Computed values

* UCmO4 [R-3m]: r²SCAN+U electron eff. mass (ab plane) 7.1 m0, c-axis electron effective mass 13 m0